{"compound": "zinc-blende Si0.5Ge0.5", "space_group": "F-43m", "system": "germanium–silicon divacancy, an ordered alloy, charge -2, spin 1, about Cs symmetry, nucleus: Si with 4 Ge at 2.40 to 2.42 Å, 8.06 Å from the atom with the most spin, mean of 2 alike", "method": "PBEsol on HSE06 geometries", "remark": "not a gapped ground state in this method; the isotropic part lacks core polarization", "²⁹Si isotropic hyperfine coupling constant [MHz]": -6.49, "silicon-29 dipolar hyperfine coupling constant (A∥ − A_iso)/2 [MHz]": -0.98}
{"compound": "diamond cubic Si", "space_group": "Fd-3m", "system": "substitutional Y atom, charge 0, spin 1/2, about C1 symmetry, nucleus: Si with 4 Si at 2.34 to 2.36 Å, 5.27 Å from the atom with the most spin", "method": "DD-PBE0 on HSE06 geometries", "remark": "sensitive to the k-mesh; the isotropic part lacks core polarization", "²⁹Si isotropic hyperfine coupling constant [MHz]": -20.7, "silicon-29 dipolar hyperfine coupling constant (A∥ − A_iso)/2 [MHz]": -3.37}
{"compound": "alpha-quartz SiO2", "space_group": "P3221", "system": "C on Si's site, charge +1, spin 1/2, about C1 symmetry, nucleus: Si with 4 O at 1.61 to 1.62 Å, 4.18 Å from the atom with the most spin", "method": "PBEsol on HSE06 geometries", "remark": "the isotropic part lacks core polarization", "²⁹Si isotropic hyperfine coupling constant [MHz]": 1.59, "silicon-29 dipolar hyperfine coupling constant (A∥ − A_iso)/2 [MHz]": -0.17}
{"compound": "β-Si3N4", "space_group": "P63/m", "system": "Mn at the Si position, charge -2, spin 5/2, about Cs symmetry, nucleus: Si with 4 N at 1.65 to 1.76 Å, 3.04 Å from the atom with the most spin, mean of 2 alike", "method": "HSE06", "remark": "the isotropic part lacks core polarization", "²⁹Si isotropic hyperfine coupling constant [MHz]": -4.49, "silicon-29 dipolar hyperfine coupling constant (A∥ − A_iso)/2 [MHz]": -0.54}
{"compound": "4H-SiC", "space_group": "P63mc", "system": "Fe on Si's site, 4H polytype, charge -2, spin 2, on the hexagonal site of Si, about Cs symmetry, nucleus: Si with 4 C at 1.82 to 1.91 Å, 3.07 Å from the atom with the most spin, mean of 2 alike, the lower in isotropic coupling's size of 2 such", "method": "r²SCAN on HSE06 geometries", "remark": "sensitive to the k-mesh; the isotropic part lacks core polarization", "²⁹Si isotropic hyperfine coupling constant [MHz]": -2.50, "silicon-29 dipolar hyperfine coupling constant (A∥ − A_iso)/2 [MHz]": -0.48}